When the hcp palladium (10-10) surface [P63/mmc, #194] (11.8 Å thick) is calculated with r2SCAN (remark: doubtful), the surface energy per unit area is 1.5 J/m^2. As measured, Pd (fcc, Fm-3m) has a mean surface energy of 2.1 J/m².